Simulation summary

* polar Pca2₁ phase of ZrO$_{2}$ with 12.5 cat.% Sc and 6.25 cat.% Mo, fully relaxed, single Zr$_{26}$Sc$_{4}$Mo$_{2}$O$_{64}$ SQS: r²SCAN (remark: not checked against measurements) average high-frequency dielectric constant ε$_{∞}$ 5.16
* isolated Au atom adsorbed on 1L-WS$_{2}$ at +3% biaxial strain: r2SCAN+rVV10 (remark: this method missed its lab check on barriers) activation energy for adatom hopping along the easiest direction 0.099 eV
* B1 PbS, $\mathrm{Sn_{S}}$ center: r2SCAN+rVV10 with HSE06 band edges (remark: a further charge may be stable; this method missed its lab check) maximum stable charge state 4 e
* H:Si(100)-2×1 with both atoms of every dimer singly terminated, reaction Si-H* + Zr(MeCp)2Me(OMe) → Si-Zr(MeCp)2(OMe)* + CH4 (ligand exchange on a hydrogen-ended surface), slab area 1.18 nm² per cell: transition-state theory on HSE06-D3(BJ)//r2SCAN+rVV10 with a ωB97M-V cluster correction (remark: not checked against measurements; crowded by its periodic images) common logarithm of the rate coefficient in s⁻¹ for reaction from the adsorbed state at T = 100 °C -7.5, common logarithm of the rate coefficient in s⁻¹ for reaction from the adsorbed state at T = 200 °C -3.2, common logarithm of the rate coefficient in s⁻¹ for reaction from the adsorbed state at T = 300 °C -0.4, common logarithm of the rate coefficient in s⁻¹ for reaction from the adsorbed state at T = 400 °C 1.6
* InSb (F-43m) with Si on 3.12% of the In sites (4.5×10²⁰ cm⁻³), periodic array of neutral dopants, at the undoped r2SCAN+rVV10 lattice, no spin-orbit coupling: TASK on r2SCAN geometries (remark: not checked against measurements; the sampled k-points may miss some valleys) E$_{F}$ − E$_{C}$ (undoped host with the same number of electrons in jellium) 0.991 eV
* Ir(111) surface with a 1/4 ML (2×2) oxygen overlayer in fcc hollow sites, P atom (bonded to 3 Cl, and to Ir of the surface) of intact adsorbed PCl3, surface coverage 0.98 nm⁻²: PBEsol ΔSCF on r2SCAN+rVV10 geometries (remark: not checked against measurements; at best metastable, as a reacted form is lower) XPS chemical shift of P 2p3/2 vs. P bonded to 3 Cl in PCl$_{3}$(g) (adsorbate-free surface work function added) -1.78 eV
* sinoite (Si$_{2}$N$_{2}$O), $\mathrm{Co_{Si}}$ center, charge 0, spin 5/2, about C1 symmetry, nucleus: N with 2 Si at 1.71 to 1.72 Å and 1 Co at 1.84 Å, 1.84 Å from the atom with the most spin: DD-PBE0 on HSE06 geometries isotropic ¹⁴N hfcc 10.4 MHz, ¹⁴N anisotropic hyperfine constant b (A∥ = a + 2b) -2.16 MHz, spin density integrated over the atom's Voronoi cell 0.424 electrons
* Cl-doped amorphous In-Zn-O (one Cl_O, In:Zn = 5:1), per-site values, averaged: HISS + transition-state theory with r2SCAN prefactors (remark: a learned potential made the glass; not checked against measurements; a lower hop is often missed; one hop doesn't show how mobile it is) log10 of the Cl jump frequency per second via the lowest-barrier path, q = +1, at 100 °C -14.0, log10 of the Cl jump frequency per second via the lowest-barrier path, q = +1, at 250 °C -6.2, log10 of the Cl jump frequency per second via the lowest-barrier path, q = +1, at 400 °C -1.9
* (110) facet of NiF$_{2}$, reaction NiBr* + F* + HBr(g) → NiBr2* + HF(g) at a top Ni atom (originally bonded to 5 F), 1.20 nm^2 surface supercell: ωB97M-V//r2SCAN+rVV10 (remark: not checked against measurements; a state may be metastable) reaction energy of ligand uptake -0.50 eV
* zinc-blende CdTe [F-43m], Y on Cd's site: r2SCAN+rVV10 with HSE06 band edges + a hydrogenic model with r2SCAN's band mass (remark: spin-orbit coupling matters here, and is left out; this method missed its lab check) charge-state transition level (0/+) referenced to the VBM 1.56 eV, charge-state transition level (0/+) under the CBM 0.01 eV
* alpha-GaN, ($\mathrm{B_{Ga}}$–$\mathrm{B_{Ga}}$) defect complex, charge +1, C1 symmetry, local vibrational mode: the 7th highest of 13 found about its light atoms, in a phonon gap: r²SCAN (remark: further local modes may be missing) fraction of the mode's kinetic energy on one N atom 1.60 Å from the defect B atom 0.20, mode kinetic energy fraction on N at 1.65 Å from the defect B atom (higher value of 2 such neighbors) 0.18, fractional contribution to the mode's kinetic energy from the defect boron atom whose nearest nitrogen neighbour is further away 0.16, fraction of the mode's kinetic energy on an N atom 1.65 Å from the defect's B (smaller fraction of 2 such atoms) 0.15, fraction of the mode's kinetic energy on one N atom 1.66 Å from the defect B atom 0.14
* O vacancy with added H near the interface of orthorhombic Hf$_{0.5}$Zr$_{0.5}$O$_{2}$(100) on amorphous Al$_{2}$O$_{3}$, a-Al$_{2}$O$_{3}$ side of interface 1, d = 0.0 Å: TASK (remark: one site in one model; a metastable level in HSE06; the same calculation in HSE06 missed its lab check) Fermi energy, from the orthorhombic Hf$_{0.5}$Zr$_{0.5}$O$_{2}$ VBM, at which charge states +1 and 0 are equally stable 4.81 eV, Fermi energy, from the orthorhombic Hf$_{0.5}$Zr$_{0.5}$O$_{2}$ VBM, at which charge states 0 and -1 are equally stable 4.57 eV
* monoclinic HfO$_{2}$, ($\mathrm{Cu_{i}}$–$\mathrm{Al_{Hf}}$) defect complex, charge +1, spin 1/2, about C1 symmetry, nucleus: Hf with 7 O at 2.07 to 2.22 Å and 1 Cu at 2.69 Å, 2.69 Å from the atom with the most spin: r2SCAN on HSE06 geometries spin density integrated over the atom's Voronoi cell -0.005 electrons
* SiH$_{3}$SiH$_{2}$ on Si-terminated Mo$_{3}$Si(110) with 8.9 Cl atoms per nm² preadsorbed, cell cross-section 1.35 nm^2: optB88-vdW//rev-vdW-DF2 (remark: the same calculation in rev-vdW-DF2 missed its lab check on clean surfaces; the layer rearranges into a higher form than its reference, and a lower one may exist) E$_{form}$ using SiH$_{4}$ gas and H$_{2}$ gas as references 0.72 eV
* single Rh impurity atom in amorphous BN with sp² bonding, ground-state site in each structural model, averaged over models: DD-PBE0 on r2SCAN geometries (remark: not checked against measurements; the glass is a bond-switching model; the guest binds to a flaw of the glass in some cells) charge-state transition level (+/2+) referenced to the VBM 0.67 eV, charge-state transition level (0/+) referenced to the VBM 1.81 eV, charge-state transition level (−/0) referenced to the VBM 2.78 eV
* clean Mo(110) surface, C atom (bonded to 2 C and Co, and to Mo of the surface) of intact adsorbed dicobalt hexacarbonyl tert-butylacetylene, surface coverage 0.65 nm⁻²: PBEsol ΔSCF on r2SCAN+rVV10 geometries (remark: not checked against measurements; partly dissociated, with a bond stretched by over 18%) core-level C 1s binding-energy shift (relative to C bonded to 2 C and 2 Co in gaseous CCTBA, after adding the adsorbate-free surface's work function) -2.17 eV